Simulation summary

G₀W₀@r2SCAN + r2SCAN relaxation energies gives Pd on Ge's site in zinc-blende GeSi [F-43m] (remark: less sure for a partly filled d or f shell; not converged with the cell's size; not checked against measurements) an ε(0/−1) − E<sub>v</sub> of 0.72 eV. DD-r2SCAN gives Hg at a substitutional site (Hg<sub>C</sub>) in diamond (carbon) (in its lowest form at each charge) (remark: the spin is unsure) an ε(0/−1) − E<sub>v</sub> of 2.95 eV, a d(E<sub>T</sub> − E<sub>V</sub>)/dp, 0/-1 level of 3 meV/GPa and a pressure coefficient of the energy separation from the (0/-1) level up to the CBM of 2 meV/GPa. G₀W₀@r2SCAN + r2SCAN relaxation energies predicts that Li replacing Ta (Li<sub>Ta</sub>) in B-tantalum pentoxide (remark: the host's gap is unsure; the carriers probably lie mostly on the host's atoms; not converged with the cell's size; not checked against measurements) has an ε(+1/0) − E<sub>v</sub> of 0.94 eV and an ε(0/−1) − E<sub>v</sub> of 1.97 eV. r2SCAN with HSE06 band edges predicts that Co on Zr's site in monoclinic ZrO2 [P21/c] (remark: less sure for a partly filled d or f shell; the host's gap may be too narrow; this method missed its lab check) has an ε(0/−1) − E<sub>v</sub> of 1.42 eV, an E<sub>c</sub> − ε(0/−1) of 3.79 eV, an ε(−1/−2) − E<sub>v</sub> of 2.41 eV and an E<sub>c</sub> − ε(−1/−2) of 2.80 eV. r2SCAN with HSE06 band edges gives S replacing O (S<sub>O</sub>) in hafnon (hafnium silicate) (remark: a charge may not be stable; the host's gap may be too narrow; the carriers probably lie mostly on the host's atoms) an ε(+1/0) − E<sub>v</sub> of 1.67 eV and an E<sub>c</sub> − ε(+1/0) of 5.57 eV. DD-r2SCAN predicts that Fe replacing Al (Fe<sub>Al</sub>) in alpha-alumina (net spin 4 μB at charge -1 and 3 μB at charge -2) has an ε(−1/−2) − E<sub>v</sub> of 8.92 eV and an E<sub>c</sub> − ε(−1/−2) of 1.23 eV. DFT-r2SCAN gives vanadium replacing Si in 4H-silicon carbide (on the quasi-cubic site of Si, net spin 0 μB at charge +1 and 1 μB at charge 0) (remark: this method missed its lab check) an ε(+1/0) − E<sub>v</sub> of 0.98 eV and an E<sub>c</sub> − ε(+1/0) of 1.63 eV. r2SCAN+rVV10 predicts that Re on W's site in free-standing monolayer WSe2 (2H) under 4% biaxial tension (remark: depends on the cell's size; such values missed their lab check) has an ε(+1/0) − E<sub>v</sub> of 0.61 eV, an E<sub>c</sub> − ε(+1/0) of 0.51 eV, a (+1/0) charge transition level relative to the vacuum level of -4.79 eV, an ε(0/−1) − E<sub>v</sub> of 1.32 eV, an E<sub>c</sub> − ε(0/−1) of -0.21 eV and a (0/-1) charge transition level relative to the vacuum level of -4.08 eV. DD-RSH-CAM predicts that S on O's site in Si2ON2 [Cmc21] (remark: the host's gap may be too wide) has an ε(+1/0) − E<sub>v</sub> of 1.17 eV, an E<sub>c</sub> − ε(+1/0) of 6.93 eV, an ε(0/−2) − E<sub>v</sub> of 7.18 eV and an E<sub>c</sub> − ε(0/−2) of 0.93 eV. DFT-HSE06 predicts that the H-vacancy pair (H<sub>i</sub>–V<sub>Mg</sub>) in rock salt magnesium oxide (in its lowest form at each charge) (remark: not checked against measurements) has an ε(0/−1) − E<sub>v</sub> of 0.73 eV, a d(E<sub>T</sub> − E<sub>V</sub>)/dp, 0/-1 level of 4 meV/GPa and a pressure coefficient of the energy separation from the (0/-1) level up to the CBM of 61 meV/GPa. DFT-r2SCAN predicts that Ru replacing Hf (Ru<sub>Hf</sub>) in baddeleyite-type hafnium oxide (net spin 2 μB at charge +2 and 3 μB at charge +1) (remark: the host itself traps this carrier about as well; this method missed its lab check) has an ε(+2/+1) − E<sub>v</sub> of 0.09 eV and an E<sub>c</sub> − ε(+2/+1) of 4.50 eV. r2SCAN+rVV10 on r2SCAN geometries predicts that Sr_i in CDO (SiCOH), CH3/Si = 2/3 (mean over cells' lowest sites) (remark: not checked against measurements; the glass is a bond-switching model) has an ε(+2/0) − E<sub>v</sub> of 3.81 eV.